Computed values

hexagonal La₂O₃(0001) hydroxylated to 10.0 OH groups/nm², Cl atom (in AlCl; bonded to Al) of the adsorbed product of the step O-H* + O-AlMeCl* → (O)2AlCl* + CH4 (earlier: AlMe2Cl monomer binds at O-H and loses Me as CH4), coverage 0.83 × 10¹⁴ cm⁻²
functional: r²SCAN ΔSCF on r²SCAN+rVV10 geometries
remark: not checked against measurements; one of several forms of this termination; the surface is metastable, as it has a lower form; the product may have lower forms
initial-state part of the Cl 2p3/2 shift (relative to Cl bonded to Al in gaseous AlMe2Cl): -1.87 eV